DFT results

Within HSE06+D3, In₂Y₂SeS₅ in Cm, #8 is found to have a mixing enthalpy with respect to P3m1 YInSe₃ and P3m1 YInS₃ of 15.92 meV per atom. Within HSE06+D3, YInSe2S in Cm is found to have a mixing enthalpy with respect to P3m1 YInSe₃ and P3m1 YInS₃ of 18.13 meV per atom.